Simulation summary

HSE06 hybrid DFT gives Pb on C's site in Si2CN4 (space group Aea2) a ZPL position for electron capture by a center of charge 0 of 3.15 eV, a lattice relaxation energy for electron capture by the 0 charge state of 1.82 eV, a PL band maximum ħω_max for radiative capture of a CBM electron in charge state 0 of 1.33 eV and an emission FWHM at 300 K for electron capture in charge state 0 of 0.85 eV.

HSE06 hybrid DFT gives iron at the boron position (Fe_B) in c-boron nitride (charge -1, spin 2, about D2d symmetry, nucleus: N with 4 B at 1.54 to 1.57 Å, 3.98 Å from the atom with the most spin, mean of 4 alike) a ¹⁴N HFC principal value A_ii (lowest in magnitude) of 0.82 MHz, a ¹⁴N principal hyperfine coupling constant (middle by magnitude) of 0.84 MHz, an A(¹⁴N) principal value (largest in magnitude) of 1.37 MHz and a part of the ¹⁴N hyperfine constant a_iso due to core-electron spin polarization of -0.08 MHz.

r2SCAN meta-GGA gives α-Ga2O3 (R-3c) with Zr on 6.25% of the Ga sites (2.6×10²¹ cm⁻³) (periodic array of neutral dopants, at the undoped r2SCAN lattice) (remark: not checked against measurements) an average linear lattice expansion if the cell were free to relax of 1.212 %, a c-axis lattice strain upon cell relaxation of 1.075 %, a lattice strain ε_⊥c for an unconstrained cell of 1.281 %, a fractional lattice constant change divided by dopant number density of 4.68 Å³ and a computed change in E_g due only to the lattice strain from the dopants of -0.410 eV.

ωB97M(2) with measured sublimation enthalpies gives the reaction Ni(iPr-dad)2(g) + 12 H2O2(g) → Ni(s) + 12 CO2(g) + 4 HCN(g) + 26 H2(g) (iPr-dad: 1,4-diisopropyl-1,4-diazabutadiene) (remark: the same calculation in ωB97M-V missed its lab check) a Δ_rH(298 K) of -26.47 eV.